DFT results

Formula; Case; Functional; Remark; out-of-plane polar displacement of cations relative to anions in cation layer 1 [Å]; out-of-plane polar displacement of cations relative to anions in cation layer 2 [Å]; out-of-plane polar displacement of cations relative to anions in cation layer 3 [Å]; out-of-plane polar displacement of cations relative to anions in cation layer 4 [Å]; out-of-plane polar displacement of cations relative to anions in cation layer 5 [Å]; out-of-plane polar displacement of cations relative to anions in cation layer 6 [Å]
ferroelectric orthorhombic (Pca2_1) Hf0.5Zr0.5O2(111) sandwiched between short-circuited Pt(111) electrodes; 6 cation planes thick, ordered alloy, fcc Pt strained to fit the film, abrupt single-domain model, polarization counted from cubic fluorite, polarized from bottom to top, with one O vacancy just above cation plane 4 from the bottom (by its place in the cubic fluorite), on a site that is fourfold in the bulk, one per 45 Å², neutral cell, planes counted from the interface that the polarization points away from; r2SCAN+rVV10; "not checked against measurements; an electrode reconstructed"; 0.03; 0.09; 0.10; 0.10; 0.34; 0.40
a shorted capacitor of tetragonal (P4mm) BaTiO3 (001) between Pt(001) electrodes; 17 cation planes thick, ending in TiO2, fcc Pt strained to fit the film, abrupt single-domain model, with Sn in place of all the outermost cations at its top interface, polarized toward the top interface, reached by spontaneous reversal from the opposite polarity, planes counted from the interface that the polarization points away from; r2SCAN+rVV10; not checked against measurements; 0.08; 0.18; 0.18; 0.18; 0.18; 0.18
shorted parallel-plate capacitor made of (0001)-oriented WZ Al0.67Sc0.33N and (111)-oriented, titanium-terminated TiN electrodes; 8 cation planes thick, ordered alloy with zigzag chains of the rarer cation, rock-salt TiN strained to fit the film, abrupt single-domain model, with Pt in place of the metal of the electrode's first plane at its top interface, polarized away from the top interface, planes counted from the interface that the polarization points away from; r2SCAN+rVV10; "not checked against measurements; the electrode is strained by up to 5.6%; an electrode reconstructed"; 0.47; 0.51; 0.50; 0.51; 0.51; 0.51
MFM capacitor at V = 0 (film: Pca21 HfO2 (111), both electrodes: Ru (0001)); 6 cation planes thick, hcp Ru strained to fit the film, abrupt single-domain model, polarization counted from cubic fluorite, with 1/2 O added and 1/2 H added for each outermost cation at its top interface, polarized away from the top interface, planes counted from the interface that the polarization points away from; r2SCAN+rVV10; not checked against measurements; 0.16; 0.15; 0.16; 0.16; 0.16; 0.21
shorted parallel-plate capacitor made of (0001)-oriented WZ Al0.86B0.14N and (111)-oriented, nitrogen-terminated TiN electrodes; film 8 cation layers thick, zigzag-chain ordering of the rarer cation, NaCl-type TiN coherently strained to the film, monodomain, layers numbered from the interface at the tail of P; r2SCAN+rVV10; "not checked against measurements; an electrode reconstructed; an interface reacted"; 0.61; 0.55; 0.56; 0.56; 0.56; 0.56
MFM capacitor of wurtzite-structure Al0.67Sc0.33N (0001) on Pt(111) and under Au(111), with the electrodes shorted; 8 cation planes thick, ordered alloy with zigzag chains of the rarer cation, fcc Pt and fcc Au strained to fit the film, abrupt single-domain model, polarized toward the top interface, planes counted from the interface that the polarization points away from; r2SCAN+rVV10; not checked against measurements; 0.42; 0.49; 0.49; 0.49; 0.49; 0.48
shorted parallel-plate capacitor made of (0001)-oriented WZ Zn0.67Mg0.33O and (111)-oriented, vanadium-terminated VN electrodes; film 8 cation layers thick, zigzag-chain ordering of the rarer cation, NaCl-type VN coherently strained to the film, monodomain, layers numbered from the interface at the tail of P; r2SCAN+rVV10; "not checked against measurements; an electrode reconstructed; an interface reacted"; 1.10; 0.70; 0.66; 0.64; 0.64; 0.64